{"formula": "CsMg4PAs2", "sg": "P4/mmm", "case": "+2% biaxial strain in the (100) plane", "xc": "PBEsol", "energy difference ΔE with respect to the unstrained lattice [meV atom⁻¹]": 4.242, "average in-plane stress (σxx + σyy)/2 (tensile > 0) [GPa]": 1.277}
{"formula": "SiO2", "sg": "P21/c", "case": "+0.75% biaxial strain in the (100) plane", "xc": "HSE06", "calculated E_gap [eV]": 7.47, "experiment": "unstrained SiO2 (phase not stated): band gap = 8.8 eV (approximate value)"}